SiO2/Si(001) (model 3), Si dangling bond (backed by three Si, a centre of the Pb family) near the interface, 0.9 Å into the Si from interface 1, total charge 0, reaction: Si-H + HCl → Si-Cl + H2 by RPBE + transition-state theory with a kT/h prefactor (remark: one path at one site in one model; not checked against measurements) → log10 of the forward rate constant (s⁻¹) from the ZPE-corrected barrier at 125 °C 3.5, log10 of the forward rate constant (s⁻¹) from the ZPE-corrected barrier at 400 °C 7.6, log10 of the ZPE-corrected reverse rate constant in s⁻¹ at 125 °C -6.9, log10 of the ZPE-corrected reverse rate constant in s⁻¹ at 400 °C 1.4
a Si dangling bond (backed by three O) near the interface of nitrided SiO2 on Si0.75Ge0.25(110) strained to Si, 6.1 Å into the amorphous SiO2 from interface 1, total charge +1, reaction: Si-H + H on an anion → bare Si + H2 by r2SCAN + transition-state theory with a kT/h prefactor (remark: one path at one site in one model; the same calculation in HSE06 missed its lab check) → log10 of the forward rate constant (s⁻¹) from the ZPE-corrected barrier at 125 °C 8.5, log10 of the forward rate constant (s⁻¹) from the ZPE-corrected barrier at 400 °C 10.5, log10 of the ZPE-corrected reverse rate constant in s⁻¹ at 125 °C 10.9, log10 of the ZPE-corrected reverse rate constant in s⁻¹ at 400 °C 11.9
a regular Si-O bond near the interface of SiO2 on Ge(001), 1.8 Å into the amorphous SiO2 from interface 1, total charge 0, reaction: Si-O + H2 → Si-H + H-O by HISS + transition-state theory with a kT/h prefactor (remark: one path at one site in one model; may include a change elsewhere in the stack; not checked against measurements) → log10 of the forward rate constant (s⁻¹) from the ZPE-corrected barrier at 125 °C -19.9, log10 of the forward rate constant (s⁻¹) from the ZPE-corrected barrier at 400 °C -6.3, log10 of the ZPE-corrected reverse rate constant in s⁻¹ at 125 °C -3.4, log10 of the ZPE-corrected reverse rate constant in s⁻¹ at 400 °C 3.5
near-interface Si-O bond (regular, non-defective) in the SiO2/Si0.5Ge0.5(001) stack, Si0.5Ge0.5 strained to Si, 0.6 Å into the Si0.5Ge0.5 from interface 1, total charge 0, reaction: Si-O + HF → Si-F + H-O by HISS + transition-state theory with a kT/h prefactor (remark: one path at one site in one model; not checked against measurements) → log10 of the forward rate constant (s⁻¹) from the ZPE-corrected barrier at 125 °C 0.1, log10 of the forward rate constant (s⁻¹) from the ZPE-corrected barrier at 400 °C 5.5, log10 of the ZPE-corrected reverse rate constant in s⁻¹ at 125 °C 6.9, log10 of the ZPE-corrected reverse rate constant in s⁻¹ at 400 °C 9.6
regular Ga-O bond near the interface of Al2O3 on Al0.25Ga0.75N(0001), 0.1 Å into the amorphous Al2O3 from interface 1, the Ga face, (0001), of Al0.25Ga0.75N against Al2O3, total charge 0, reaction: Ga-O + H2 → Ga-H + H-O by RPBE + transition-state theory with a kT/h prefactor (remark: one path at one site in one model; not checked against measurements) → log10 of the forward rate constant (s⁻¹) from the ZPE-corrected barrier at 125 °C -1.7, log10 of the forward rate constant (s⁻¹) from the ZPE-corrected barrier at 400 °C 4.5, log10 of the ZPE-corrected reverse rate constant in s⁻¹ at 125 °C 6.8, log10 of the ZPE-corrected reverse rate constant in s⁻¹ at 400 °C 9.5
near-interface Si dangling bond with three Si back-bonds at HfO2/Si(001), 0.6 Å into the Si from interface 1, the upper (001) face of Si against HfO2, total charge 0, reaction: Si-F + H2O → Si-OH + HF by HSE06 + transition-state theory with a kT/h prefactor (remark: one path at one site in one model; the bonds that change differ from those named; an end point may not be fully relaxed; more than one step, with one saddle converged; not checked against measurements) → log10 of the forward rate constant (s⁻¹) from the ZPE-corrected barrier at 125 °C 1.8, log10 of the forward rate constant (s⁻¹) from the ZPE-corrected barrier at 400 °C 6.6
an As dangling bond (backed by two Ga and one As) near the interface of Al2O3 on As-terminated GaAs(001), 1.6 Å into the GaAs from interface 2, the lower As-terminated (001) face of GaAs against Al2O3, total charge +1, reaction: As-H + H in a bond of the channel → bare As + H2 by HSE06 + transition-state theory with a kT/h prefactor (remark: one path at one site in one model; a route with other bond changes is lower; the bonds that change differ from those named; an end point may not be fully relaxed; not checked against measurements) → log10 of the forward rate constant (s⁻¹) from the ZPE-corrected barrier at 125 °C -13.0, log10 of the forward rate constant (s⁻¹) from the ZPE-corrected barrier at 400 °C -2.2, log10 of the ZPE-corrected reverse rate constant in s⁻¹ at 125 °C 3.0, log10 of the ZPE-corrected reverse rate constant in s⁻¹ at 400 °C 7.3
As dangling bond (backed by three Ga) near the interface of HfO2 on GaAs(110), 1.3 Å into the GaAs from interface 1, the upper (110) face of GaAs against HfO2, total charge +1, reaction: As-H + H in a bond of the channel → bare As + H2 by HISS + transition-state theory with a kT/h prefactor (remark: one path at one site in one model; the bonds that change differ from those named; not checked against measurements) → log10 of the forward rate constant (s⁻¹) from the ZPE-corrected barrier at 125 °C -14.8, log10 of the forward rate constant (s⁻¹) from the ZPE-corrected barrier at 400 °C -3.3
a regular Al-Sn bond near the interface of amorphous Al2O3 on SnO(001), 0.7 Å into the SnO from interface 1, total charge +1, reaction: Al-H-Sn → Al-Sn + H on a nearby anion by HISS + transition-state theory with a kT/h prefactor (remark: one path at one site in one model; not checked against measurements) → log10 of the forward rate constant (s⁻¹) from the ZPE-corrected barrier at 125 °C 5.7, log10 of the forward rate constant (s⁻¹) from the ZPE-corrected barrier at 400 °C 8.9, log10 of the ZPE-corrected reverse rate constant in s⁻¹ at 125 °C -7.7, log10 of the ZPE-corrected reverse rate constant in s⁻¹ at 400 °C 0.9
near-interface Ge dangling bond with three Ge back-bonds at GeO2/Ge(001), 0.9 Å into the Ge from interface 1, total charge 0, reaction: Ge• + HCl → Ge-Cl + H by r2SCAN + transition-state theory with a kT/h prefactor (remark: one path at one site in one model; an end point may not be fully relaxed; may include a change elsewhere in the stack; not checked against measurements) → log10 of the forward rate constant (s⁻¹) from the ZPE-corrected barrier at 125 °C -3.6, log10 of the forward rate constant (s⁻¹) from the ZPE-corrected barrier at 400 °C 3.4, log10 of the ZPE-corrected reverse rate constant in s⁻¹ at 125 °C 9.8, log10 of the ZPE-corrected reverse rate constant in s⁻¹ at 400 °C 11.3
Ge dangling bond bonded to two Si atoms and one Ge atom near the interface between SiO2 and fully relaxed Si0.25Ge0.75(001), 1.4 Å into the Si0.25Ge0.75 from interface 1, total charge 0, reaction: Ge• + HCl → Ge-Cl + H by LC-ωPBE + transition-state theory with a kT/h prefactor (remark: one path at one site in one model; the released atom ends up bonded, not free; not checked against measurements) → log10 of the forward rate constant (s⁻¹) from the ZPE-corrected barrier at 125 °C -1.7, log10 of the forward rate constant (s⁻¹) from the ZPE-corrected barrier at 400 °C 4.5, log10 of the ZPE-corrected reverse rate constant in s⁻¹ at 125 °C -3.0, log10 of the ZPE-corrected reverse rate constant in s⁻¹ at 400 °C 3.8
O vacancy close to the Si(001)/HfSiO4 interface, 0.7 Å into the amorphous HfSiO4 from interface 2, the lower (001) face of Si against HfSiO4, total charge +1, reaction: H in the O vacancy → the vacancy + H on a nearby anion by r2SCAN + transition-state theory with a kT/h prefactor (remark: one path at one site in one model; not checked against measurements) → log10 of the forward rate constant (s⁻¹) from the ZPE-corrected barrier at 125 °C -10.9, log10 of the forward rate constant (s⁻¹) from the ZPE-corrected barrier at 400 °C -1.0, log10 of the ZPE-corrected reverse rate constant in s⁻¹ at 125 °C 3.1, log10 of the ZPE-corrected reverse rate constant in s⁻¹ at 400 °C 7.3
In dangling bond (back-bonded to two P and one O) near the HfO2/In-terminated InP(001) interface, 0.9 Å into the InP from interface 2, the lower cation-terminated (001) face of InP against HfO2, total charge 0, reaction: In-H → bare In + H in a nearby bond by HSE06 + transition-state theory with a kT/h prefactor (remark: one path at one site in one model; the bonds that change differ from those named; not checked against measurements) → log10 of the forward rate constant (s⁻¹) from the ZPE-corrected barrier at 125 °C -10.0, log10 of the forward rate constant (s⁻¹) from the ZPE-corrected barrier at 400 °C -0.4
Si dangling bond backed by two Si and one Ge near the interface of the HfO2/SiO2 stack on Si0.75Ge0.25(001) strained to Si, 0.4 Å into the Si0.75Ge0.25 from interface 1, the upper (001) face of Si0.75Ge0.25 against SiO2, total charge 0, reaction: Si-H + HF → Si-F + H2 by r2SCAN+rVV10 + transition-state theory with a kT/h prefactor (remark: one path at one site in one model; not checked against measurements) → log10 of the forward rate constant (s⁻¹) from the ZPE-corrected barrier at 125 °C -13.8, log10 of the forward rate constant (s⁻¹) from the ZPE-corrected barrier at 400 °C -2.7, log10 of the ZPE-corrected reverse rate constant in s⁻¹ at 125 °C -18.0, log10 of the ZPE-corrected reverse rate constant in s⁻¹ at 400 °C -5.1
near-interface O vacancy in the nitrided SiO2/4H-SiC system on the polar (0001) and (000-1) faces, 0.6 Å into the amorphous SiO2 from interface 2, the C face, (000-1), of 4H-SiC against nitrided SiO2, total charge +1, reaction: among the atoms of Si-H-C, a step that breaks C-H and forms C-Si and O-H by HSE06 + transition-state theory with a kT/h prefactor (remark: one path at one site in one model; a more direct path may be much lower; not checked against measurements) → log10 of the forward rate constant (s⁻¹) from the ZPE-corrected barrier at 125 °C -2.2, log10 of the forward rate constant (s⁻¹) from the ZPE-corrected barrier at 400 °C 4.2
a regular Hf-O bond near the interface of orthorhombic Hf0.5Zr0.5O2(100) on amorphous SiO2, 0.2 Å into the orthorhombic Hf0.5Zr0.5O2 from interface 1, total charge 0, reaction: among the atoms of Hf-O + HF, a step that breaks Zr-O, Hf-O, Hf-O, Hf-O, Si-O and F-H and forms Zr-O, Hf-O, Hf-O, Si-F and O-H by RPBE + transition-state theory with a kT/h prefactor (remark: one path at one site in one model; a more direct path may be much lower; an end point may not be fully relaxed; not checked against measurements) → log10 of the forward rate constant (s⁻¹) from the ZPE-corrected barrier at 125 °C -3.4, log10 of the forward rate constant (s⁻¹) from the ZPE-corrected barrier at 400 °C 3.5
Ga dangling bond back-bonded to three N atoms near the interface of SiO2 on the polar faces of Al0.25Ga0.75N, 0.6 Å into the Al0.25Ga0.75N from interface 1, the metal face, (0001), of Al0.25Ga0.75N against SiO2, total charge 0, reaction: Ga-H + H′2 → Ga-H′ + HH′ by RPBE + transition-state theory with a kT/h prefactor (remark: one path at one site in one model; more than one step, with one saddle converged; not checked against measurements) → log10 of the forward rate constant (s⁻¹) from the ZPE-corrected barrier at 125 °C 5.8, log10 of the forward rate constant (s⁻¹) from the ZPE-corrected barrier at 400 °C 8.9, log10 of the ZPE-corrected reverse rate constant in s⁻¹ at 125 °C 5.9, log10 of the ZPE-corrected reverse rate constant in s⁻¹ at 400 °C 9.0
an S vacancy near the interface of amorphous Al2O3 on monolayer MoS2, 1.5 Å into the monolayer MoS2 from interface 2, total charge +1, reaction: H in the S vacancy → the vacancy + H on a nearby anion by HSE06+D3(BJ) + transition-state theory with a kT/h prefactor (remark: one path at one site in one model; not checked against measurements) → log10 of the forward rate constant (s⁻¹) from the ZPE-corrected barrier at 125 °C -8.0, log10 of the forward rate constant (s⁻¹) from the ZPE-corrected barrier at 400 °C 0.8, log10 of the ZPE-corrected reverse rate constant in s⁻¹ at 125 °C -23.5, log10 of the ZPE-corrected reverse rate constant in s⁻¹ at 400 °C -8.4
ordinary O atom close to the interface between Si4O5N2 and the underlying Si(001), 0.5 Å into the amorphous Si4O5N2 from interface 2, total charge +1, reaction: H in a bond of the channel → H on the interface's O by HSE06 + transition-state theory with a kT/h prefactor (remark: one path at one site in one model; not checked against measurements) → log10 of the forward rate constant (s⁻¹) from the ZPE-corrected barrier at 125 °C -5.5, log10 of the forward rate constant (s⁻¹) from the ZPE-corrected barrier at 400 °C 2.2, log10 of the ZPE-corrected reverse rate constant in s⁻¹ at 125 °C 1.5, log10 of the ZPE-corrected reverse rate constant in s⁻¹ at 400 °C 6.4
an O vacancy near the interface of amorphous SiO2 on monolayer MoS2, 2.5 Å into the amorphous SiO2 from interface 1, total charge 0, reaction: Si-Si + NH3 → Si-NH2 + H-Si by r2SCAN+rVV10 + transition-state theory with a kT/h prefactor (remark: one path at one site in one model; not checked against measurements) → log10 of the forward rate constant (s⁻¹) from the ZPE-corrected barrier at 125 °C -4.0, log10 of the forward rate constant (s⁻¹) from the ZPE-corrected barrier at 400 °C 3.1, log10 of the ZPE-corrected reverse rate constant in s⁻¹ at 125 °C -22.9, log10 of the ZPE-corrected reverse rate constant in s⁻¹ at 400 °C -8.0
regular Al-O bond near the HfO2(100) (orthorhombic)/Al2O3 (amorphous) interface, 1.1 Å into the amorphous Al2O3 from interface 1, total charge 0, reaction: Al-O + H2 → Al-H + H-O by r2SCAN + transition-state theory with a kT/h prefactor (remark: one path at one site in one model; may include a change elsewhere in the stack; r2SCAN's zero-point terms may not suit the hybrids; not checked against measurements) → log10 of the forward rate constant (s⁻¹) from the ZPE-corrected barrier at 125 °C 4.3, log10 of the forward rate constant (s⁻¹) from the ZPE-corrected barrier at 400 °C 8.0, log10 of the ZPE-corrected reverse rate constant in s⁻¹ at 125 °C 8.0, log10 of the ZPE-corrected reverse rate constant in s⁻¹ at 400 °C 10.2
Ga dangling bond back-bonded to three N atoms near the interface of SiO2 on the polar faces of GaN, 0.7 Å into the GaN from interface 1, the Ga face, (0001), of GaN against SiO2, total charge 0, reaction: Ga-H → bare Ga + H on a nearby anion by RPBE + transition-state theory with a kT/h prefactor (remark: one path at one site in one model; more than one step, with one saddle converged; not checked against measurements) → log10 of the forward rate constant (s⁻¹) from the ZPE-corrected barrier at 125 °C -15.4, log10 of the forward rate constant (s⁻¹) from the ZPE-corrected barrier at 400 °C -3.6, log10 of the ZPE-corrected reverse rate constant in s⁻¹ at 125 °C 7.8, log10 of the ZPE-corrected reverse rate constant in s⁻¹ at 400 °C 10.1
missing O atom near the interface of Al2O3 with 4H-SiC(0001), 0.5 Å into the amorphous Al2O3 from interface 2, the C face, (000-1), of 4H-SiC against Al2O3, total charge +1, reaction: H in the O vacancy → the vacancy + H on a nearby anion by HSE06 + transition-state theory with a kT/h prefactor (remark: one path at one site in one model; the reactants have a lower arrangement; not checked against measurements) → log10 of the forward rate constant (s⁻¹) from the ZPE-corrected barrier at 125 °C -15.3, log10 of the forward rate constant (s⁻¹) from the ZPE-corrected barrier at 400 °C -3.6
near-interfacial O vacancy in the Al2O3/InP(001) heterostructure (In-terminated substrate), 2.5 Å into the amorphous Al2O3 from interface 1, the upper cation-terminated (001) face of InP against Al2O3, total charge +1, reaction: H in the O vacancy → the vacancy + H on a nearby anion by HISS + transition-state theory with a kT/h prefactor (remark: one path at one site in one model; not checked against measurements) → log10 of the forward rate constant (s⁻¹) from the ZPE-corrected barrier at 125 °C -8.8, log10 of the forward rate constant (s⁻¹) from the ZPE-corrected barrier at 400 °C 0.3, log10 of the ZPE-corrected reverse rate constant in s⁻¹ at 125 °C 9.5, log10 of the ZPE-corrected reverse rate constant in s⁻¹ at 400 °C 11.1
an As dangling bond (backed by two Ga and one In) near the interface of Al2O3 on In0.5Ga0.5As(110), 1.0 Å into the In0.5Ga0.5As from interface 1, the upper (110) face of In0.5Ga0.5As against Al2O3, total charge 0, reaction: among the atoms of As• + HCl, a step that breaks As-Ga, Al-O, Al-O, Al-O, Al-Cl and O-H and forms As-Cl, Ga-O, Al-O, Al-H, O-Al, Al-O and Al-H by r2SCAN+rVV10 + transition-state theory with a kT/h prefactor (remark: one path at one site in one model; a more direct path may be much lower; may include a change elsewhere in the stack; the reactants have a lower arrangement; not checked against measurements) → log10 of the forward rate constant (s⁻¹) from the ZPE-corrected barrier at 125 °C -11.5, log10 of the forward rate constant (s⁻¹) from the ZPE-corrected barrier at 400 °C -1.3
V_O near the a-SiO2/β-Ga2O3(-201) interface, 1.2 Å into the β-Ga2O3 from interface 2, total charge +1, reaction: H in the O vacancy → the vacancy + H on a nearby anion by HISS + transition-state theory with a kT/h prefactor (remark: one path at one site in one model; not checked against measurements) → log10 of the forward rate constant (s⁻¹) from the ZPE-corrected barrier at 125 °C -16.0, log10 of the forward rate constant (s⁻¹) from the ZPE-corrected barrier at 400 °C -3.9, log10 of the ZPE-corrected reverse rate constant in s⁻¹ at 125 °C 7.2, log10 of the ZPE-corrected reverse rate constant in s⁻¹ at 400 °C 9.8
V_O near the a-La2O3/a-HfO2 interface, 1.3 Å into the amorphous HfO2 from interface 1, total charge +1, reaction: H in the O vacancy → the vacancy + H on a nearby anion by HSE06 + transition-state theory with a kT/h prefactor (remark: one path at one site in one model; not checked against measurements) → log10 of the forward rate constant (s⁻¹) from the ZPE-corrected barrier at 125 °C -18.8, log10 of the forward rate constant (s⁻¹) from the ZPE-corrected barrier at 400 °C -5.6
an O vacancy near the interface of amorphous HfO2 on amorphous In3GaZn2O8, 2.0 Å into the amorphous In3GaZn2O8 from interface 2, total charge 0, reaction: the O vacancy + H2 → 2 H on its cations by HISS + transition-state theory with a kT/h prefactor (remark: one path at one site in one model; only one step of a longer route, starting from an intermediate; not checked against measurements) → log10 of the forward rate constant (s⁻¹) from the ZPE-corrected barrier at 125 °C 6.8, log10 of the forward rate constant (s⁻¹) from the ZPE-corrected barrier at 400 °C 9.5, log10 of the ZPE-corrected reverse rate constant in s⁻¹ at 125 °C 2.0, log10 of the ZPE-corrected reverse rate constant in s⁻¹ at 400 °C 6.7
oxygen vacancy near the interface between a HfO2/SiO2 stack and Si0.5Ge0.5(001) strained to the silicon lattice, 0.7 Å into the amorphous SiO2 from interface 1, the upper (001) face of Si0.5Ge0.5 against SiO2, total charge 0, reaction: Si-Si + H2O → Si-OH + H-Si by HISS + transition-state theory with a kT/h prefactor (remark: one path at one site in one model; not checked against measurements) → log10 of the forward rate constant (s⁻¹) from the ZPE-corrected barrier at 125 °C 2.5, log10 of the forward rate constant (s⁻¹) from the ZPE-corrected barrier at 400 °C 7.0, log10 of the ZPE-corrected reverse rate constant in s⁻¹ at 125 °C -16.3, log10 of the ZPE-corrected reverse rate constant in s⁻¹ at 400 °C -4.1
N dangling bond (backed by three Ga) near the interface of Al2SiO5 on GaN(0001), 1.1 Å into the GaN from interface 2, the N face, (000-1), of GaN against Al2SiO5, total charge +1, reaction: among the atoms of N-H + H on an anion, a step that breaks N-H and O-H and forms N-H and O-H by r2SCAN + transition-state theory with a kT/h prefactor (remark: one path at one site in one model; a more direct path may be much lower; the reactants have a lower arrangement; not checked against measurements) → log10 of the forward rate constant (s⁻¹) from the ZPE-corrected barrier at 125 °C -7.6, log10 of the forward rate constant (s⁻¹) from the ZPE-corrected barrier at 400 °C 1.0
V_O near the a-ZrO2/a-Al2O3 interface, 5.2 Å into the amorphous Al2O3 from interface 1, total charge 0, reaction: the O vacancy + H2 → 2 H on its cations by HSE06 + transition-state theory with a kT/h prefactor (remark: one path at one site in one model; not checked against measurements) → log10 of the forward rate constant (s⁻¹) from the ZPE-corrected barrier at 125 °C 6.8, log10 of the forward rate constant (s⁻¹) from the ZPE-corrected barrier at 400 °C 9.5, log10 of the ZPE-corrected reverse rate constant in s⁻¹ at 125 °C -12.8, log10 of the ZPE-corrected reverse rate constant in s⁻¹ at 400 °C -2.1
near-interface Ge dangling bond with three Ge back-bonds at Al2O3/Ge(001), 0.6 Å into the Ge from interface 2, the lower (001) face of Ge against Al2O3, total charge 0, reaction: Ge-H → bare Ge + H in a nearby bond by HISS + transition-state theory with a kT/h prefactor (remark: one path at one site in one model; not checked against measurements) → log10 of the forward rate constant (s⁻¹) from the ZPE-corrected barrier at 125 °C -16.1, log10 of the forward rate constant (s⁻¹) from the ZPE-corrected barrier at 400 °C -4.0, log10 of the ZPE-corrected reverse rate constant in s⁻¹ at 125 °C 2.7, log10 of the ZPE-corrected reverse rate constant in s⁻¹ at 400 °C 7.1